Simulation summary

DFT-r2SCAN gives a (110) film of PtHg (≈8 Å thick, Hg → Mn substitution at the outermost Hg sites) a DOS within ~0.2 eV of E<sub>F</sub> of 0.352 states/eV per atom, a spin polarisation in the vicinity of the Fermi level of -27.22 % and a highest spin magnetic moment among all atomic sites of 4.522 μ_B.